First-principles data

* GaMg$_3$, (111) slab, slab thickness of about 12 Å: DFT (PBEsol) (remark: doubtful) D(E) averaged from about 0.2 eV below to about 0.2 eV above E$_F$ 0.419 states/eV per atom
* (10$\bar{1}$0) trigonal PrLi$_3$Sb$_2$ surface in P$\bar{3}$m1, trigonal, film thickness 7.9 Å: DFT (PBEsol) D(E) averaged from about 0.2 eV below to about 0.2 eV above E$_F$ 1.271 states/eV per atom, spin polarisation near the Fermi level 96.08 %, maximum local spin moment 2.113 Bohr magnetons
* rhombohedral InNi$_2$La in R$\bar{3}$m, rhombohedral: DFT (r2SCAN) D(E) averaged from about 0.2 eV below to about 0.2 eV above E$_F$ 0.714 states/eV per atom, mean magnitude of the group velocity on the Fermi surface 4.111 10⁵ m/s
* V3Mo, (100) film, about 9 Å thick ({100} on the underlying cubic axes): hybrid DFT (HSE06) D(E) averaged from about 0.2 eV below to about 0.2 eV above E$_F$ 0.944 states/eV per atom
* WIr2Ga, (110) film, about 10 Å thick, with In for the outermost Ga: DFT (PBEsol) D(E) averaged from about 0.2 eV below to about 0.2 eV above E$_F$ 0.641 states/eV per atom
* Co3PtCu3 in R3m, (11-20) surface, 3.8 Å film: DFT (PBEsol) D(E) averaged from about 0.2 eV below to about 0.2 eV above E$_F$ 1.072 states/eV per atom, spin polarisation near the Fermi level -62.86 %, maximum local spin moment 1.972 Bohr magnetons
* Ta3V3Rh2 in R32, (10-10) surface, 6.0 Å film: optB88-vdW D(E) averaged from about 0.2 eV below to about 0.2 eV above E$_F$ 1.327 states/eV per atom
* (100) tetragonal CuWTi surface in P4/nmm, tetragonal, film thickness 4.7 Å: r2SCAN+D3(BJ) D(E) averaged from about 0.2 eV below to about 0.2 eV above E$_F$ 0.865 states/eV per atom
* (11$\bar{2}$0) hexagonal SnPt$_2$U surface in P6$_3$/mmc, hexagonal, film thickness 6.2 Å: DFT (r2SCAN) (remark: doubtful) D(E) averaged from about 0.2 eV below to about 0.2 eV above E$_F$ 0.775 states/eV per atom, spin polarisation near the Fermi level -3.29 %, maximum local spin moment 2.507 Bohr magnetons
* YSc2Al6 in P6/mmm: DFT (PBEsol) D(E) averaged from about 0.2 eV below to about 0.2 eV above E$_F$ 0.384 states/eV per atom, Hill shear modulus 67.40 GPa, VRH Young's modulus 159.5 GPa, C$_{11}$ 188.3 GPa, C$_{12}$ 51.25 GPa, C$_{13}$ 43.44 GPa
* (101) tetragonal SnCu$_2$Sc$_2$ surface in P4/mbm, tetragonal, film thickness 6.2 Å: DFT (r2SCAN) D(E) averaged from about 0.2 eV below to about 0.2 eV above E$_F$ 0.653 states/eV per atom
* MnRh5In4 in P4/mmm, (110) surface, 4.5 Å film: hybrid DFT (HSE06) D(E) averaged from about 0.2 eV below to about 0.2 eV above E$_F$ 0.327 states/eV per atom, spin polarisation near the Fermi level 4.12 %, maximum local spin moment 4.277 Bohr magnetons
* tetragonal Sc$_2$As in P4/nmm, tetragonal: DFT (PBEsol) D(E) averaged from about 0.2 eV below to about 0.2 eV above E$_F$ 0.767 states/eV per atom
* LaNi2Al5 in Immm: HSE12s+SOC D(E) averaged from about 0.2 eV below to about 0.2 eV above E$_F$ 0.280 states/eV per atom
* (10$\bar{1}$0) hexagonal In$_3$AuNi$_2$Y$_3$ surface in P$\bar{6}$2m, hexagonal, film thickness 6.5 Å: AM05 (remark: doubtful) D(E) averaged from about 0.2 eV below to about 0.2 eV above E$_F$ 0.913 states/eV per atom
* tetragonal Al$_5$Pd$_4$Co in P4/mmm, tetragonal: hybrid DFT (HSE06) D(E) averaged from about 0.2 eV below to about 0.2 eV above E$_F$ 0.262 states/eV per atom, spin polarisation near the Fermi level -10.94 %, maximum local spin moment 1.469 Bohr magnetons
* (101) tetragonal Co$_4$RhTi$_5$ surface in P4/mmm, tetragonal, film thickness 11.5 Å: BEEF-vdW D(E) averaged from about 0.2 eV below to about 0.2 eV above E$_F$ 0.998 states/eV per atom, spin polarisation near the Fermi level 4.05 %, maximum local spin moment 0.804 Bohr magnetons
* (11$\bar{2}$0) hexagonal ordered Ba$_{0.75}$Sr$_{0.25}$ surface in P$\bar{6}$m2, hexagonal, film thickness 6.4 Å: HSEsol D(E) averaged from about 0.2 eV below to about 0.2 eV above E$_F$ 1.461 states/eV per atom
* (001) orthorhombic Sn$_4$Al surface in Ccce, orthorhombic, film thickness 13.2 Å: DFT-LDA (remark: doubtful) D(E) averaged from about 0.2 eV below to about 0.2 eV above E$_F$ 0.492 states/eV per atom
* NbPtGe in Pnma, (001) surface, 7.5 Å film: DFT (PBEsol) D(E) averaged from about 0.2 eV below to about 0.2 eV above E$_F$ 0.796 states/eV per atom
* orthorhombic SnInZr in Cmcm, orthorhombic: hybrid DFT (HSE06) D(E) averaged from about 0.2 eV below to about 0.2 eV above E$_F$ 0.421 states/eV per atom
* (100) tetragonal Cu$_8$Si surface in I4/mmm, tetragonal, film thickness 11.3 Å: DFT (PBEsol) D(E) averaged from about 0.2 eV below to about 0.2 eV above E$_F$ 0.347 states/eV per atom
* (001) tetragonal AlPd$_8$ surface in I4/mmm, tetragonal, film thickness 7.7 Å: SG4 D(E) averaged from about 0.2 eV below to about 0.2 eV above E$_F$ 1.236 states/eV per atom
* (100) orthorhombic CuAg$_4$ surface in Cmcm, orthorhombic, film thickness 5.9 Å: HSEsol D(E) averaged from about 0.2 eV below to about 0.2 eV above E$_F$ 0.279 states/eV per atom
* (010) monoclinic InGeTe$_3$ surface in P2$_1$/m, monoclinic, film thickness 4.2 Å: r2SCAN+D3(BJ)+SOC D(E) averaged from about 0.2 eV below to about 0.2 eV above E$_F$ 0.263 states/eV per atom
* MgPdF4, (010) film, about 13 Å thick ({110} on the underlying tetragonal axes), with H for the outermost F: DFT (PBEsol) D(E) averaged from about 0.2 eV below to about 0.2 eV above E$_F$ 0.656 states/eV per atom
* (11$\bar{2}$0) trigonal Ni$_2$PdCo surface in P3m1, trigonal, film thickness 3.9 Å: DFT (r2SCAN) D(E) averaged from about 0.2 eV below to about 0.2 eV above E$_F$ 0.827 states/eV per atom, spin polarisation near the Fermi level -59.76 %, maximum local spin moment 2.226 Bohr magnetons
* (10$\bar{1}$0) trigonal Sn$_6$CuAu$_2$Ni$_3$ surface in P$\bar{3}$1m, trigonal, film thickness 12.2 Å: DFT (r2SCAN) D(E) averaged from about 0.2 eV below to about 0.2 eV above E$_F$ 0.530 states/eV per atom
* Ni4ZnO5 in C2/m, (100) surface, 4.3 Å film: DFT (r2SCAN) (remark: not the ground state; doubtful: the cells may be in different spin or electronic states, so their differences needn't come from the stated change) D(E) averaged from about 0.2 eV below to about 0.2 eV above E$_F$ 0.332 states/eV per atom
* TiTa$_3$C$_4$, (11$\bar{2}$0) slab, t$_{film}$ ≈ 8 Å, surface ∥ parent {110}_cubic, outermost Ta → W: EV93 D(E) averaged from about 0.2 eV below to about 0.2 eV above E$_F$ 0.463 states/eV per atom
* (110) tetragonal Al$_3$Au$_4$ surface in I4/mmm, tetragonal, film thickness 12.2 Å: SCAN+rVV10 (remark: doubtful) D(E) averaged from about 0.2 eV below to about 0.2 eV above E$_F$ 0.292 states/eV per atom
* InLa, (110) slab, slab thickness of about 14 Å: DFT (r2SCAN) D(E) averaged from about 0.2 eV below to about 0.2 eV above E$_F$ 0.692 states/eV per atom